Computed values

Q: What does r2SCAN+rVV10 give for the reaction Ru(EtCp)(dmpd) → C14H19Ru* + H* (by C-H scission; Ru(EtCp)(dmpd) = (2,4-dimethylpentadienyl)(ethylcyclopentadienyl)ruthenium) on bare W(110) (1.13 nm² cell) (remark: this method missed its lab check on barriers; from a constrained structure, not a true saddle)?
A: The saddle-point energy relative to the isolated reactants is -2.20 eV.